compound & space group & system & theory & remark & result \\
\hline
Zr2TaVN4 & #156 & - & DFT-HSE06 & doubtful: it includes the strain energy of another functional's geometry & ΔHf -1.4 eV/atom \\
TiTa4Mo & #12 & uniaxially strained by +1.5% along [100] & EAM (force field) & - & softest optical mode frequency at q = 0 (negative if unstable) 81.13 cm-1 \\
AgIn4AlSe8 & #111 & - & r²SCAN+SOC & - & ΔHf -0.7 eV/atom \\
EuVNiAs2 & #119 & - & DFT-r2SCAN & - & speed of sound (shear waves, polycrystal) 2.155 km/s; Debye temperature ΘD from the average sound velocity 269.0 K \\
aluminium tantalate (AlTaO4) & #88 & - & GW (G0W0 from r²SCAN) & - & calculated E_gap 5.4 eV \\
Sc2InGaO6 & P-3m1 & at 6 GPa & QSGW & - & calculated minimum direct energy gap 5.183 eV \\
Au2In2Sb & P-3m1 & -4.5% uniaxial strain along [11-20] & DFT-HSE06 & - & density of states within about 0.2 eV of the Fermi energy 0.344 states/eV per atom \\
Y3RuNi2 & #123 & - & DFT-r2SCAN & - & electrical resistivity at 300 K 11 μΩ-cm \\